Computed values

compound; system; theory; remark; binding energy (positive = bound) relative to interstitial H located 7.0 Å into the Si, with the Fermi level at the Si valence band maximum [eV]; energy gained on trapping H from an interstitial site 7.0 Å deep in the Si with E_F at Si midgap [eV]; binding energy with respect to the hydrogen interstitial 7.0 Å deep in the silicon (positive when bound) for a Fermi level at the silicon conduction band edge [eV]
near-interface B_Si–H complex in SiO₂/Si(001) model 2; in the silicon, 2.8 Å away from interface 1; HSE06; "one site in one model; includes a wider rearrangement of the stack; not checked against measurements"; 1.09; 1.09; 0.51